- surface reaction COH_ads → CO_ads + H_ads on single-crystal W(110): harmonic transition-state theory on RPBE//rev-vdW-DF2 log10(kf/s⁻¹) at 200 °C 3.2, log10(kf/s⁻¹) at 300 °C 4.9, log10(kf/s⁻¹) at 400 °C 6.1, log10 of the reverse rate constant in s⁻¹ at 300 °C, per site at unit coverages -1.5
- RuAl in Pm-3m, Ru on Al's site at the antiphase boundary on (110), with a shift of 1/2[1-11], after sliding sideways from the ideal structure: PBEsol on r2SCAN geometries (remark: not checked against measurements) ΔE_seg (site adjacent to the fault plane, nearest position, negative = segregation favored) -0.525 eV
- a-In–Ga–Zn–O with cation ratio In:Ga:Zn = 2:1:1, In atom (bonded to 5 O; to 4 O without the defect; 3.26 Å from the defect) at an O vacancy holding one H (charge -1; as H on metal; the missing O was bonded to 3 In and 1 Zn; nearest metals In at 2.0 Å, In at 2.1 Å, Zn at 2.3 Å, In at 2.5 Å and Zn at 3.3 Å): HSE06 on r2SCAN geometries (remark: such values missed their lab check, which had only other elements; a learned potential made the glass; it may ionize in a larger cell; metals trap two of the electrons, and in HSE06 such forms are almost never as stable as charge +1; includes a lasting rearrangement of the glass) ¹¹⁵In C_Q -177 MHz
- gas-phase reaction OsCp2 + HF → OsCpF + CpH: transition-state theory on CCSD(T)//PBE0-D3(BJ) (remark: not checked against measurements; the saddle lies below the separated products; the barrier from the reactants' complex may be much higher) log10(k′/s⁻¹), with k′ the pseudo-first-order rate constant at 100 Pa co-reactant and 200 °C -19.0, log10(k′/s⁻¹), with k′ the pseudo-first-order rate constant at 100 Pa co-reactant and 300 °C -15.0, log10(k′/s⁻¹), with k′ the pseudo-first-order rate constant at 100 Pa co-reactant and 400 °C -12.1
- 180° domain wall parallel to (11-20) in CdSe (wurtzite, P6_3mc), armchair domain wall between opposite polarities, +3% biaxial strain transverse to the polar axis: HSE06 on r2SCAN+rVV10 geometries (remark: not checked against measurements; small changes of the gap are unreliable) calculated band-gap energy (of a single domain, on the supercell's k-mesh) 1.37 eV, calculated band-gap energy (with the walls, on the supercell's k-mesh) 1.38 eV, valence band maximum relative to that of a single domain 0.02 eV, CBM relative to the single-domain CBM 0.02 eV
- amorphous In-Ga mixed oxide with a molar In-to-Ga ratio of 3:1, Ga atom (neighbours O at 1.80, 1.87 and 1.87 Å; nearest metal In at 3.04 Å; 1.69 Å from the defect) with the most spin in its sphere at an O vacancy (charge +1; the missing O was bonded to 1 In and 2 Ga; nearest metals Ga at 1.7 Å, In at 2.1 Å, Ga at 2.4 Å, Ga at 2.7 Å and Ga at 3.5 Å): DFT-r2SCAN (remark: not checked against measurements; a learned potential made the glass; this method's Ga and In couplings were 30 to 70% too small in two measured radicals; the isotropic part lacks core polarization; this form is never the stable one in HSE06) isotropic ⁶⁹Ga hyperfine interaction A_iso 1205 MHz, smallest-magnitude principal value of the ⁶⁹Ga hyperfine tensor 1145 MHz, gallium-69 principal hyperfine parameter A of intermediate magnitude 1149 MHz, largest-magnitude principal component of the gallium-69 hyperfine interaction 1320 MHz
- a-SiO2 with an OH site density of 4.1 sites/nm², reaction [C4H7O2]* + MoCl5 → Cl* + [C4H7O2]MoCl4 at a full inhibitor layer of butanoic acid (bound by nPrCOOH + OH* → C4H7O2* + H2O; 3.4 per nm²), surface cell area 1.45 nm², p = 10 Pa: transition-state theory on HSE06-D3(BJ)//r2SCAN+rVV10 (remark: not checked against measurements; one patch of a glass that a learned potential made; the separated products may be too high; the slab has a lower form; with estimated vibrations) Arrhenius-form activation energy for release of the gaseous product from the surface at 400 °C 1.07 eV, log10 of the desorption rate constant of the gaseous product in s⁻¹ at 400 °C 11.3
- reaction Cu(Me-amd)* → Cu(CH3NC(CH3)NCH2)* + H* on Cu(111), Me-amd: N,N'-dimethylacetamidinate: rev-vdW-DF2 (remark: this method missed its lab check) activation energy from the adsorbed reactant 1.01 eV, apparent activation barrier, referenced to the gas-phase reactant -1.99 eV
- an extra Ir atom in amorphous W64B20N16, relaxed from the largest voids, mean over sites: RPBE on r2SCAN geometries (remark: the same calculation in r2SCAN missed its lab check; a learned potential made the glass; other atoms move most in some hops; single hops understate the barrier to diffusion) activation energy of the lowest-barrier elementary jump 2.01 eV, saddle-point solution energy of the lowest-barrier hop vs. bulk Ir 2.19 eV
- anatase TiO2 in I4_1/amd, Sb replacing Ti, charge +1, atom: O with 1 Sb at 1.98 Å and 2 Ti at 2.01 Å, 2.0 Å from the defect: HSE06 ΔSCF on r2SCAN geometries (remark: such values missed their lab check) O 1s XPS chemical shift relative to the defect-free host 0.46 eV
- Rh(cyclo[CH2CH2CHCHCH2CHCHCH]) adsorbed on Rh(111) precovered with 4.0 N per nm², simulation cell of 1.01 nm² in the surface plane: optB88-vdW//rev-vdW-DF2 (remark: the same calculation in rev-vdW-DF2 missed its lab check on clean surfaces) reaction energy of formation from solid rhodium, gaseous CH4 and gaseous H2 7.25 eV, adsorption energy difference from the bare surface (positive if weaker) -0.01 eV
- layered hexagonal (held flat) AlN with Ge on 18.8% of the cation sites and compensating vacancies on 6.25% of the cation sites, stress-free, one quasi-random Al36Ge9N48 cell: r2SCAN+rVV10 cell volume normalised by the number of cation sites 19.69 Å^3, c-to-a ratio 1.290
- MgRh6As4 (magnesium rhodium arsenide) in P-6m2, relaxed using the r2SCAN functional: LAK + Boltzmann transport with a constant mean free path (remark: the same calculation in r2SCAN missed its lab check) effective carrier density derived from the magnitude of the averaged Hall coefficient at 295 K 1.74 ×10²² cm⁻³, 295 K Hall mobility per nm of MFP 1.58 cm2/V·s
- a-Si2N2O (1.7 NH2 nm⁻², 3.4 OH nm⁻², 3.4 NH nm⁻²), etch step (*NH)(*O)SiF2 + HCl(g) → (*O)SiClF2···*NH2 (HCl adding across the Si-N back bond; once the site has reacted with 1 HF), 1.18 nm² cell, at the silicon atom that initially has bonds of 1.58 and 1.60 Å to fluorine, 1.62 Å to oxygen and 1.68 Å to nitrogen: RPBE//r2SCAN+rVV10 (remark: r2SCAN+rVV10 missed its lab check on barriers; a higher saddle may lie on the way; a lower path may exist; its edge-sharing tetrahedra may be unusually reactive; one patch of a glass that a learned potential made; one site of one small amorphous model; other bonds change too; the saddle covers only a later part of the step; the saddle covers only part of the step; the surface is metastable, as it has a lower form) backward activation energy Ea,b 0.19 eV
- polar orthorhombic (Pca21) HfO2 with Al on 6.25% of the cation sites, Sc on 6.25% of the cation sites and compensating vacancies on 3.12% of the O sites, stress-free, one quasi-random Hf28Al2Sc2O62 cell, single domain, axis 1 the long one and 3 along the polarization as counted from fluorite: DFT-r2SCAN (remark: not checked against measurements; uncertain, as one strain is very soft) 31 component of the piezoelectric strain tensor d 7.7 pm/V, 32 component of the piezoelectric strain tensor d -14.1 pm/V, 15 component of the piezoelectric strain tensor d -13.1 pm/V, 24 component of the piezoelectric strain tensor d 63.1 pm/V
- H/Si(001)-(2×1) with ε∥ = +3.0%, reaction H* + H* → H2(g) (recombinative desorption) at neighbouring atoms of two dimers in one row (Si-H and Si-H), 2.51 nm² slab cell: RPBE//r2SCAN+rVV10 (remark: r2SCAN+rVV10 missed its lab check on barriers) reaction barrier 2.14 eV, reverse barrier height with respect to the products in their adsorbed state 0.05 eV, overall activation energy, largest rise from any state to a later one, with desorption included 2.14 eV
- the gas-phase reaction In(NEtMe)3 + NH3 → In(NH2)(NEtMe)2 + HNEtMe: transition-state theory on CCSD(T)//PBE0-D3(BJ) (remark: not checked against measurements; the saddle lies below the separated products; the reactants first form a complex; the barrier from the reactants' complex may be much higher) log10(k′/s⁻¹), with k′ the pseudo-first-order rate constant at 100 Pa co-reactant and 200 °C 4.8, log10(k′/s⁻¹), with k′ the pseudo-first-order rate constant at 100 Pa co-reactant and 300 °C 4.3, log10(k′/s⁻¹), with k′ the pseudo-first-order rate constant at 100 Pa co-reactant and 400 °C 4.0
- monoclinic HfO2 in P2_1/c, C replacing O paired with Ti replacing Hf, charge +4, at a 3-fold site of O, C1 symmetry, local vibrational mode: the 2nd highest of 3, mainly a stretch of O-C: DFT-r2SCAN (remark: its lab check passed, but had no case like this) harmonic frequency 1140 cm⁻¹, vibrational frequency in the harmonic approximation with the defect's C labelled as ¹³C rather than ¹²C 1110 cm⁻¹, harmonic vibrational frequency with ¹⁸O substituted for ¹⁶O at an O site 1.34 Å from the defect C atom 1123 cm⁻¹
- hafnium in place of an tantalum atom in amorphous Ta2N, mean across local environments, one per site: DFT-r2SCAN (remark: not checked against measurements; a learned potential made the glass) energy of substitution with Hf and Ta chemical potentials taken from the bulk elements -0.57 eV
- an O vacancy in amorphous InGaZnO4 (cooled at 270 K/ps), 168-atom sample no. 3: DD-PBE0 + transition-state theory with r2SCAN prefactors (remark: a learned potential made the glass; not checked against measurements; corrected for the glass's own relaxation) log10 of the defect diffusion coefficient in cm²/s at 100 °C, with the Fermi level at the CBM and trapping at charge 0 -33.8, log10 of the defect diffusion coefficient in cm²/s at 200 °C, with the Fermi level at the CBM and trapping at charge 0 -26.7, log10 of the defect diffusion coefficient in cm²/s at 300 °C, with the Fermi level at the CBM and trapping at charge 0 -22.1, log10 of the defect diffusion coefficient in cm²/s at 400 °C, with the Fermi level at the CBM and trapping at charge 0 -18.9
- the reaction NiCl2* → NiCl* + Cl* on Si-terminated NiSi2(111): harmonic transition-state theory on rev-vdW-DF2 (remark: this method missed its lab check on barriers; it probably has a faster way to split) log10(kf/s⁻¹) at 200 °C 11.7, log10(kf/s⁻¹) at 300 °C 11.8, log10(kf/s⁻¹) at 400 °C 11.8, log10 of the reverse rate constant in s⁻¹ at 300 °C, per site at unit coverages 4.2, log10 of the reactive sticking probability at 300 °C 0.0
- GaAs (F-43m) with Be on 3.7% of the Ga sites (8.1×10²⁰ cm⁻³), periodic array of neutral dopants, at the undoped r2SCAN lattice, no spin-orbit coupling: LAK on r2SCAN geometries (remark: not checked against measurements) L-valley energy relative to the conduction band minimum in the undoped host 0.272 eV, L-valley energy relative to the conduction band edge (doped minus undoped) -0.007 eV
- water interstitial (H2O or 2 OH) in amorphous In-Ga-Zn oxide of atomic ratio In:Ga:Zn = 3:1:1, averaged over sites neighbouring voids: DFT-r2SCAN (remark: a learned potential made the glass; not checked against measurements, and a related check on crystals missed) dissociation energy ΔE_diss (intact molecule → two hydroxyls) -0.43 eV
- [CeF7]³⁻ in aqueous solution, capped octahedral, singlet: ωB97M-V/SMD//B3LYP-D4 with no outer waters Ce charge in Knizia's intrinsic atomic orbital scheme 1.31 e, mean IAO ligand charge ⟨q(F)⟩ -0.61 e
- Sn_Ga + H near the interface of amorphous Al2O3 on amorphous InGa3Zn2O8, in the amorphous InGa3Zn2O8, 6.3 Å away from interface 1: HISS (remark: one site in one model; shallow levels aren't counted; includes a wider rearrangement of the stack; its depth differs with its charge) charge state stable throughout the band gap of amorphous InGa3Zn2O8 2 e
- reaction CFCl2Br(g) + e⁻ → CCl2Br⁺(g) + F⁻(g) + e⁻: CCSD(T)//ωB97X-D3(BJ) (remark: not checked against measurements) thermochemical threshold at 0 K 9.10 eV
- isolated Li⁰–Cr⁰ atom pair, CM-frame energies, classical scattering off the repulsive wall of the lowest electronic state found: scalar-relativistic LDA (remark: not checked against measurements) momentum-transfer cross section at 100 eV 1.50 Å², momentum-transfer cross section at 300 eV 0.734 Å², momentum-transfer cross section at 1000 eV 0.296 Å², momentum-transfer cross section at 3000 eV 0.108 Å²
- amorphous SiO2 between Ru(0001) electrodes with 1.1 more O per nm², added F atom (bonded to 1 Si at 1.61 Å and 1 Ru at 2.42 Å with an angle of 113°; 2.4 Å into the amorphous SiO2 from the electrode's outer plane) at F on O's site (2.4 Å into the amorphous SiO2 from the electrode's outer plane) in a stack: r2SCAN ΔSCF (remark: atoms' shifts narrowly missed their lab check; one small model of the interface; the oxide's binding energies are probably too high) F 1s core-electron binding energy (CEBE) from the Fermi level, with one-line calibration to experiment 686.36 eV
- gaseous TeH(NCO), name: hydrido(isocyanato)tellurium: binary-encounter-Bethe (BEB) theory on Hartree-Fock orbitals with an ωB97M-V threshold (remark: not checked against measurements) maximum total electron ionization cross section σ_max 8.98 Å², electron ionization (EI) cross-section peak energy 73 eV
- gas-phase dissociative electron attachment e⁻ + GaHMe2 → GaMe2 + H⁻: CCSD(T)//ωB97X-D3(BJ) (remark: not checked against measurements) thermochemical threshold at 0 K 2.74 eV
- gas-phase reaction Sr(MeCp)2 → Sr(MeCp) + MeCp: r2SCAN-D4//PBE0-D3(BJ) (remark: not checked against measurements) bond dissociation energy at 298 K (as an enthalpy) 343.2 kJ/mol
- ferroelectric LiNbO3 in R3c, Mo replacing Li: DD-RSH-CAM maximum stable charge state, q_max 5 e, lowest value of q among the stable charge states -1 e